Computed values

## AgAl2LiSe4 [I-4], neutral Se vacancy (V_Se), 32-atom cell, from the pure elements
MS0 results
remark: doubtful: it includes the strain energy of another functional's geometry
E_form: 3.29 eV

## AgBa2Ge3Zn4 [P-4m2], neutral Ag vacancy (V_Ag), 40-atom cell, from the pure elements
hybrid DFT (HSE06) results
remark: doubtful: it includes the strain energy of another functional's geometry
E_form: -0.06 eV

## Cu3MoTi4 [P4/mmm], neutral Cu vacancy (V_Cu) (next to 6 Cu and 8 Ti), 32-atom cell, from the pure elements
SevenNet-0 (machine-learned potential) results
E_form: 0.89 eV

## GeTaY [I4/mmm], neutral Ta vacancy (V_Ta), 30-atom cell, from the pure elements
hybrid DFT (HSE06) results
remark: doubtful: it includes the strain energy of another functional's geometry
E_form: 2.30 eV

## Al5Cu7Zr [C2], neutral antisite Cu on the Al sublattice (Cu_Al) (next to 4 Al, 6 Cu and 2 Zr), 26-atom cell, from the pure elements
hybrid DFT (HSE06) results
remark: doubtful: it includes the strain energy of another functional's geometry
E_form: 0.85 eV

## ordered Rb0.5Li0.5AgBr2 [I222], neutral antisite Ag on the Rb sublattice (Ag_Rb), 32-atom cell, from the pure elements
PET-OMat-S+D3(BJ) (machine-learned potential) results
E_form: 3.90 eV

## Hg2Zn2Se3Te [P-4m2], neutral Se-on-Te antisite, 32-atom cell, from the pure elements
vdW-DF2 results
remark: doubtful: it includes the strain energy of another functional's geometry
E_form: -0.68 eV

## ordered Ga0.25Al0.75P [Amm2], neutral P vacancy (V_P) (next to 4 Al), 32-atom cell, from the pure elements
hybrid DFT (HSE06) results
remark: doubtful: it includes the strain energy of another functional's geometry
E_form: 4.67 eV

## AsCuMg [P3m1], neutral Cu vacancy (V_Cu) (10-fold site), 54-atom cell, from the pure elements
TM results
remark: doubtful: it includes the strain energy of another functional's geometry
E_form: -0.31 eV

## In3AlSb4 [C2], neutral Sb vacancy (next to 1 Al and 3 In), 48-atom cell, from the pure elements
PET-OMat-S (machine-learned potential) results
E_form: 2.16 eV

## FePd12Ti3 [P-6m2], neutral antisite Fe on the Ti sublattice (Fe_Ti) (site 2 of 2), 48-atom cell, from the pure elements
DFT-PBEsol results
E_form: 2.62 eV

## ordered Mg0.5Cd0.5S0.5Te0.5 [I212121], neutral S vacancy (V_S), 32-atom cell, from the pure elements
DFT (r2SCAN) results
E_form: 3.49 eV

## MgNb2O6 (magnesium niobate) [P21/c], neutral O vacancy (V_O) (site 3 of 3), 36-atom cell, from the pure elements
DFT-PBEsol results
E_form: 5.89 eV

## Cu4PdSb [F-43m], neutral antisite Sb on the Pd sublattice (Sb_Pd), 24-atom cell, from the pure elements
r2SCAN+SOC results
E_form: 0.84 eV

## ordered Mg2.5Zn0.5Ag [Pbam], neutral Zn vacancy (V_Zn), 32-atom cell, from the pure elements
DFT-PBEsol results
E_form: 0.30 eV

## La2ScZn [P4mm], neutral Zn vacancy, 32-atom cell, from the pure elements
DFT (r2SCAN) results
E_form: 1.45 eV